Calculated properties

When a substitutional zirconium impurity at the magnesium site in ordered Mg0.25Zn0.75Se [P-43m] (ordered alloy, at the chemical-potential limit that minimizes the defect formation energy, μ_Zr = -1.49 eV and μ_Mg = -1.28 eV referenced to the elements) is calculated with r2SCAN with HSE06 band edges (remark: not checked against measurements), the formation energy with Fermi level at valence band top (charge +2) is -1.54 eV, the formation energy with Fermi level at valence band top (charge +1) is 0.03 eV, the formation energy with Fermi level at valence band top (charge 0) is 2.39 eV, the formation energy with Fermi level at valence band top (charge -1) is 5.59 eV and the formation energy with Fermi level in mid gap is 1.09 eV.
We ran r2SCAN with HSE06 band edges on a platinum interstitial in ordered Hf0.5Zr0.5O2 [Cmmm] (under the most favourable growth conditions for the dopant, Δμ_Pt = 0 eV relative to the elemental phase) (remark: a lower state may be missing; not checked against measurements) and found that its formation energy with Fermi level at valence band top (charge -3) is 17.43 eV, its formation energy with Fermi level at valence band top (charge -4) is 22.14 eV and its formation energy with Fermi level in mid gap is 4.25 eV.
When a manganese interstitial in Aurivillius-phase Ta2Bi2SrO9 [Cmc21] (chemical potentials referenced to the elemental phases) is calculated with HSE06 hybrid DFT (remark: a lower state may be missing; a hybrid suits this metal reservoir poorly; not checked against measurements), the formation energy with Fermi level at valence band top (charge +1) is -2.21 eV.
We ran r2SCAN+rVV10 with HSE06 band edges on interstitial Ar in 3R-MoS2 [R3m] (in the growth that favours it most, with chemical potentials relative to the elements of 0 eV for Ar) (remark: a lower state may be missing; not converged with the cell's size; not checked against measurements) and found that its formation energy with Fermi level at valence band top (charge 0) is 4.15 eV and its formation energy with Fermi level in mid gap is 4.15 eV.
We ran r2SCAN with HSE06 band edges on a substitutional scandium impurity at the lead site in TiZrPb2O6 [R3m] (Wyckoff site 3a, coordination number 9 with O ligands, mean distance 2.77 Å, optimal growth conditions for this dopant, elemental-referenced chemical potentials -5.92 eV (Sc) and 0 eV (Pb)) (remark: not checked against measurements) and found that its formation energy with Fermi level at valence band top (charge +1) is -0.57 eV and its formation energy with Fermi level in mid gap is 1.37 eV.